Calculated properties

tantalum heminitride [P-31m], interstitial O (Oᵢ) diffusion, slowest axis ∥ [001] by PBEsol + harmonic transition-state theory on rescaled r²SCAN geometries and vibrations (remark: not checked against measurements) → log10 of the diffusion coefficient in m²/s at 100 °C -35.5, log10 of the diffusion coefficient in m²/s at 400 °C -22.4, log10 of the diffusion coefficient in m²/s at 800 °C -16.3, diffusion E_a (local Arrhenius slope, 400 °C) 2.18 eV, log10 of the diffusion pre-exponential factor D_0 (m²/s) at 400 °C -6.1
cobalt monoaluminide [Pm-3m], interstitial C (Cᵢ) diffusion by RPBE + harmonic transition-state theory on rescaled r²SCAN geometries and vibrations (remark: not checked against measurements; run without spin, though r2SCAN would give the crystal moments) → log10 of the diffusion coefficient in m²/s at 100 °C -14.6, log10 of the diffusion coefficient in m²/s at 400 °C -11.0, log10 of the diffusion coefficient in m²/s at 800 °C -9.3, diffusion E_a (local Arrhenius slope, 400 °C) 0.61 eV, log10 of the diffusion pre-exponential factor D_0 (m²/s) at 400 °C -6.4
added fluorine atom in amorphous TiSi, average over structural realizations, tunnelling omitted by r²SCAN + harmonic transition-state theory (remark: not checked against measurements; a site's energy may be too low, if the glass itself settled; a most stable site has a host atom moved to another place, and a lower one may have been missed; a saddle's energy may be too low, if the glass itself settled; for H in metallic glasses such barriers are mostly above the measured ones; a learned potential made the glass; may be off by several orders of magnitude) → log₁₀ D (D in m²/s) at 25 °C -39.1, log₁₀ D (D in m²/s) at 100 °C -32.5, log₁₀ D (D in m²/s) at 400 °C -20.9
molybdenum [Im-3m], interstitial N (Nᵢ) diffusion by PBEsol + harmonic transition-state theory on rescaled r²SCAN geometries and vibrations (remark: the same calculation in r2SCAN missed its lab check on diffusivities) → log10 of the diffusion coefficient in m²/s at 100 °C -18.6, log10 of the diffusion coefficient in m²/s at 400 °C -13.4, log10 of the diffusion coefficient in m²/s at 800 °C -11.0, diffusion E_a (local Arrhenius slope, 400 °C) 0.87 eV, log10 of the diffusion pre-exponential factor D_0 (m²/s) at 400 °C -6.9
NiSi [Pnma], He migration by the interstitial mechanism, on the way He takes a site of Si and pushes that atom out, in the fastest direction, along [010] by r²SCAN+rVV10 + harmonic transition-state theory on rescaled r²SCAN geometries and vibrations (remark: not checked against measurements; most of the impurity would be trapped at vacancies, so a measured diffusivity would be lower) → log10 of the diffusion coefficient in m²/s at 100 °C -17.8, log10 of the diffusion coefficient in m²/s at 400 °C -12.5, log10 of the diffusion coefficient in m²/s at 800 °C -9.9, diffusion E_a (local Arrhenius slope, 400 °C) 0.89 eV, log10 of the diffusion pre-exponential factor D_0 (m²/s) at 400 °C -5.8
AlNTi₂ [P6₃/mmc], interstitial H (Hᵢ) diffusion, [001] direction, where diffusion is slowest, tunnelling not included by r²SCAN+rVV10 + harmonic transition-state theory on rescaled r²SCAN geometries and vibrations (remark: not checked against measurements) → log10 of the diffusion coefficient in m²/s at 100 °C -46.9, log10 of the diffusion coefficient in m²/s at 400 °C -28.2, log10 of the diffusion coefficient in m²/s at 800 °C -19.6, diffusion E_a (local Arrhenius slope, 400 °C) 3.09 eV, log10 of the diffusion pre-exponential factor D_0 (m²/s) at 400 °C -5.1
rhenium [P6₃/mmc], interstitial H (Hᵢ) diffusion, direction of most rapid transport [001], excluding tunnelling effects by r²SCAN + harmonic transition-state theory (remark: this method missed its lab check on activation energies) → log10 of the diffusion coefficient in m²/s at 100 °C -13.7, log10 of the diffusion coefficient in m²/s at 400 °C -10.4, log10 of the diffusion coefficient in m²/s at 800 °C -8.9, diffusion E_a (local Arrhenius slope, 400 °C) 0.54 eV, log10 of the diffusion pre-exponential factor D_0 (m²/s) at 400 °C -6.3
Cu [Fm-3m], He migration by the interstitial mechanism by PBEsol + harmonic transition-state theory on rescaled r²SCAN geometries and vibrations (remark: not checked against measurements; rough, as the barrier is comparable to kT; most of the impurity would be trapped at vacancies, so a measured diffusivity would be lower) → log10 of the diffusion coefficient in m²/s at 100 °C -7.4, log10 of the diffusion coefficient in m²/s at 400 °C -7.1, log10 of the diffusion coefficient in m²/s at 800 °C -7.0, diffusion E_a (local Arrhenius slope, 400 °C) 0.05 eV, log10 of the diffusion pre-exponential factor D_0 (m²/s) at 400 °C -6.7
titanium [P6₃/mmc], interstitial O (Oᵢ) diffusion, fast-diffusion direction, almost isotropic by r²SCAN + harmonic transition-state theory (remark: this method missed its lab check on diffusivities) → log10 of the diffusion coefficient in m²/s at 100 °C -36.4, log10 of the diffusion coefficient in m²/s at 400 °C -22.9, log10 of the diffusion coefficient in m²/s at 800 °C -16.6, diffusion E_a (local Arrhenius slope, 400 °C) 2.25 eV, log10 of the diffusion pre-exponential factor D_0 (m²/s) at 400 °C -6.1
elemental ruthenium [P6₃/mmc], interstitial C (Cᵢ) diffusion, direction of minimum diffusivity, lying in the (001) plane by r²SCAN+rVV10 + harmonic transition-state theory on rescaled r²SCAN geometries and vibrations (remark: the same calculation in r2SCAN missed its lab check on diffusivities) → log10 of the diffusion coefficient in m²/s at 100 °C -27.7, log10 of the diffusion coefficient in m²/s at 400 °C -18.1, log10 of the diffusion coefficient in m²/s at 800 °C -13.6, diffusion E_a (local Arrhenius slope, 400 °C) 1.60 eV, log10 of the diffusion pre-exponential factor D_0 (m²/s) at 400 °C -6.1
dititanium nitride [P4₂/mnm], interstitial C (Cᵢ) diffusion, at rest C takes a site of N and pushes that atom out, in the slowest direction, within the (001) plane by RPBE + harmonic transition-state theory on rescaled r²SCAN geometries and vibrations (remark: not checked against measurements; the lowest interstitial has a host atom off its site, which may take a high barrier to reach; in the undisturbed crystal it would dissolve less, bind to vacancies much more strongly and perhaps move faster; reaching this path from the most stable site may cost more) → log10 of the diffusion coefficient in m²/s at 100 °C -43.9, log10 of the diffusion coefficient in m²/s at 400 °C -27.6, log10 of the diffusion coefficient in m²/s at 800 °C -20.1, diffusion E_a (local Arrhenius slope, 400 °C) 2.69 eV, log10 of the diffusion pre-exponential factor D_0 (m²/s) at 400 °C -7.4
Rh [Fm-3m], O migration by the interstitial mechanism by r²SCAN + harmonic transition-state theory (remark: this method missed its lab check on diffusivities) → log10 of the diffusion coefficient in m²/s at 100 °C -26.8, log10 of the diffusion coefficient in m²/s at 400 °C -17.7, log10 of the diffusion coefficient in m²/s at 800 °C -13.4, diffusion E_a (local Arrhenius slope, 400 °C) 1.53 eV, log10 of the diffusion pre-exponential factor D_0 (m²/s) at 400 °C -6.2
cobalt metal [P6₃/mmc], interstitial O (Oᵢ) diffusion, ferromagnetic, in the slowest direction, nearly isotropic by PBEsol + harmonic transition-state theory on rescaled RPBE geometries and vibrations (remark: the same calculation in RPBE missed its lab check on diffusivities) → log10 of the diffusion coefficient in m²/s at 100 °C -20.1, log10 of the diffusion coefficient in m²/s at 400 °C -14.0, log10 of the diffusion coefficient in m²/s at 800 °C -11.3, diffusion E_a (local Arrhenius slope, 400 °C) 1.00 eV, log10 of the diffusion pre-exponential factor D_0 (m²/s) at 400 °C -6.5
titanium(IV) carbide [Fm-3m], interstitial H (Hᵢ) diffusion, ignoring quantum-mechanical tunneling by PBEsol + harmonic transition-state theory on rescaled r²SCAN geometries and vibrations (remark: not checked against measurements; most of the impurity would be trapped at vacancies, so a measured diffusivity would be lower) → log10 of the diffusion coefficient in m²/s at 100 °C -8.9, log10 of the diffusion coefficient in m²/s at 400 °C -7.8, log10 of the diffusion coefficient in m²/s at 800 °C -7.2, diffusion E_a (local Arrhenius slope, 400 °C) 0.21 eV, log10 of the diffusion pre-exponential factor D_0 (m²/s) at 400 °C -6.2
added oxygen atom in amorphous W₃₆Si₁₄N₅₀, average over structural realizations, tunnelling omitted by RPBE + harmonic transition-state theory on rescaled r²SCAN geometries and vibrations (remark: not checked against measurements; for H in metallic glasses such barriers are mostly above the measured ones; a learned potential made the glass; may be off by several orders of magnitude) → log₁₀ D (D in m²/s) at 25 °C -63.3, log₁₀ D (D in m²/s) at 100 °C -51.8, log₁₀ D (D in m²/s) at 400 °C -31.6
scandium trialuminide [Pm-3m], interstitial O (Oᵢ) diffusion by r²SCAN + harmonic transition-state theory (remark: not checked against measurements) → log10 of the diffusion coefficient in m²/s at 100 °C -13.9, log10 of the diffusion coefficient in m²/s at 400 °C -10.4, log10 of the diffusion coefficient in m²/s at 800 °C -8.9, diffusion E_a (local Arrhenius slope, 400 °C) 0.56 eV, log10 of the diffusion pre-exponential factor D_0 (m²/s) at 400 °C -6.3